First-principles data

We ran PBEsol ΔSCF on r2SCAN+rVV10 geometries on a C atom (bonded to 2 H, C and Ga; one of 3 alike) of intact adsorbed GaEt3 on Ru(0001) with a quarter monolayer of atomic oxygen adsorbed at hcp hollows in a (2×2) arrangement (0.99 nm⁻² coverage) (remark: not checked against measurements; at best metastable, as a reacted form is lower) and found that its core-level C 1s binding-energy shift (relative to C bonded to 2 H, C and Ga in gaseous GaEt3, after adding the adsorbate-free surface's work function) is -1.03 eV. We ran r2SCAN+rVV10 on AlN(0001), with NH2 on three in four of the top Al atoms and NH3 on the rest, after replacing 9.0 NH2 per nm² by Br (1.00 nm² cell) (remark: a rebuilt layer, which a real surface needn't reach; the polar slab has an unscreened field) and found that its VBM of the upper half of the slab vs. vacuum is -7.51 eV and its E_CBM − E_vac for the slab's top half is -3.21 eV. When the band of the bend of CH bonded to two C and Hf (the 5th highest in wavenumber of 5 such; 3 modes per cell) at the reacting site after the step N-H* + HfCp(NMe2)3 → N-Hf(C5H5)(NMe2)2* + HNMe2 on β-Si₃N₄(0001) with NH₂ and NH coverages of 6.0 and 6.0 nm⁻² (slab model with a cell area of 1.5 nm²) is calculated with rev-vdW-DF2 (remark: such values missed their lab check in r2SCAN+rVV10; the product may have lower forms), the intensity-weighted mean harmonic frequency is 788 cm^-1. We ran LAK on r2SCAN geometries on an O atom (bonded to 1 In, 1 Ga and 1 Zn; 2.99 Å from the defect) at interstitial H (charge +1; as a hydroxyl; nearest metals In at 2.6 Å, Zn at 2.7 Å, In at 2.8 Å, Ga at 3.0 Å and In at 3.1 Å) in amorphous InGaZnO4 of low density (5.53 g/cm³) (remark: such values missed their lab check; a learned potential made the glass) and found that its ¹⁷O C_Q is 4.75 MHz. We ran HSE06 ΔSCF on an O atom (bonded to 2 Si at 1.63 to 1.65 Å with an angle of 132°; 3.1 Å from the defect's centre; 1.4 Å into the amorphous SiO2 from the interface) at a Si dangling bond (backed by three Si, a centre of the Pb family) (charge 0; spin moment 1 μB; 0.9 Å into the Si from the interface) in a stack of SiO2 on Si(001) under 1.5% biaxial tension (remark: atoms' shifts narrowly missed their lab check; one small model of the interface; the mean of any spin-split line) and found that its O 1s core-level shift (CLS) referenced to the same atom in the defect-free cell is -0.01 eV. We ran RPBE//rev-vdW-DF2 on the loss of one O atom from adsorbed HCO to the Mo(110) surface, leaving CH* and O*, at an oxygen precoverage of 10.7 atoms per nm² (periodic surface cell of 1.12 square nanometres) (remark: not checked against measurements; the layer has a lower arrangement that the search missed) and found that its reaction energy for separately adsorbed reactants and products is -1.29 eV. We ran vdW-DF2 on acetone adsorbed on bare Co(0001) (undissociated, 1.19 molecules/nm²) (remark: the same calculation in r2SCAN+rVV10 missed its lab check) and found that its adsorption energy (negative if bound) is -0.27 eV. We ran r2SCAN+rVV10 on a free-standing (101) film of 5 cation layers cut from tetragonal (P42/nmc) HfO2 (indexed on a 3.6 × 3.6 × 5.2 Å cell, with 2 × (O replaced by NH) on each face per 45 Å² cell) (remark: the same calculation in HSE06 missed its lab check; it may have no barrier to the lower form; sensitive to the arrangement of H; only metastable; the k-mesh can miss a band edge) and found that its ionization energy (IE) from the bulk VBM to the mean vacuum level of the two faces is 6.70 eV.